Computed values

formula  space group  method  formation enthalpy [eV atom⁻¹]
PtScTe  P-3m1  r²SCAN  -0.98
RhCuAs  Pnma  HSE  -0.36